GeSiN2O (Cc) (+1% biaxial strain in the (100) plane) was studied in DFT-LDA (remark: doubtful), where its hole mass (harmonic mean over directions) equals 4.498 m_e.

Within rVV10, ScVBr6 (P-31m) is found to have a net magnetic moment of 0.25 μB/atom.

MgMnGe4 (I4/mcm) was studied in DFT (PBE), where its net magnetic moment equals 0.07 μB/atom.

Within AM05, AlCu (R-3m) (+1.5% uniaxial strain along [0001]) is found to have a density of states within about 0.2 eV of the Fermi level of 0.329 states/eV per atom and a mean Fermi velocity of 9.191 10⁵ m/s.

Within DFT (PBEsol), SnGeAs2 (I-42d) is found to have a density of 5.911 g/cm³, a mean distance to the nearest neighbour of 2.557 Å, a lattice constant a of 6.917 Å, a lattice constant c of 8.013 Å and a mean distance from the As site to its 2 nearest neighbours of 2.462 Å.

An ultrathin sheet of InGaSSe (+1.5% biaxial strain in its plane) was studied in PET-OMat-S+D3(BJ) (machine-learned potential), where its energy relative to the unstrained cell equals 3.426 meV/atom and its mean in-plane stress, positive in tension equals 1.117 N/m.

TaW (Pm-3m) was studied in DFT (PBE), where its density of states within about 0.2 eV of the Fermi level equals 0.731 states/eV per atom, its mean Fermi velocity equals 6.771 10⁵ m/s, its shear modulus (Hill average) equals 71.60 GPa, its Young's modulus (Hill average) equals 195.9 GPa, its elastic constant C11 equals 358.3 GPa and its elastic constant C12 equals 191.7 GPa.

ZnCd2F2Br4 (Pmmm) was studied in DFT (PBEsol), where its highest zone-centre vibration of the computed cell equals 550.8 cm⁻¹ and its energy relative to the I4/mmm order equals -8.001 meV/atom.